Calculated properties

According to PET-MAD-S 1.6 (machine-learned potential), the (0 1 0) Ge1 Ir6 Zn5 surface in No. 65 (thickness t = 12.7 Å) has a surface energy γ of 1.9 J m⁻².
According to r²SCAN, the (100) surface of stannite Ag2CdGeSe4 in I-42m (11.7 Å film) has a calculated smallest valence-to-conduction band gap at the same k-point of 1.197 eV.
At the PBEsol level, the (0001) surface of ScIr2Ga4 in R-3m (20.7 Å film) shows a surface energy γ of 1.5 J m⁻².
According to rMS-RPBEl, the (11-20) Ga1 O2 V1 surface in No. 166 (thickness t = 8.3 Å) has an average DOS within approximately ±0.2 eV of the Fermi level of 0.314 states/eV per atom.